[a mean-field microkinetic model on rev-vdW-DF2 (worse than guessing on published processes)] thermal ALD of ScSi on Sc/Si-terminated ScSi(010) (axes c < a < b) from Sc(Me-amd)3, then Si2H6, doses: 10 Pa for 2 s then 100 Pa for 10 s, with 5 s purges, Me-amd: N,N'-dimethylacetamidinate (remark: this model missed its lab check; the model has no silicide that is richer in Si; the model has no sink for the precursor's carbon, so any that stays limits growth; no growth of ScSi, with solid SiC favoured; that may be false, as this functional puts deposition too far uphill): net Sc growth per cycle (100 °C) = 0.00 atoms/nm², net Sc growth per cycle (400 °C) = 0.0065 atoms/nm²